Task: estimate the a mean-field microkinetic model on optB88-vdW//rev-vdW-DF2 (worse than guessing on published processes) result for thermal ALD of Rh on Rh(211) from [RhCl(CO)2]2, then O3, then H2 (doses: 10 Pa for 2 s then 100 Pa for 10 s then 100 Pa for 10 s, with 5 s purges) (remark: this model missed its lab check; every site acts as a step edge in the model; the model has no sink for the precursor's carbon, so any that stays limits growth; self-limited growth).
Answer: net Rh growth per cycle (100 °C) 3.4 atoms/nm² and net Rh growth per cycle (200 °C) 6.1 atoms/nm²